DFT results

r²SCAN+rVV10 run on Cd4SeS3 (space group Pmn21) finished: formation energy = -0.77 eV/atom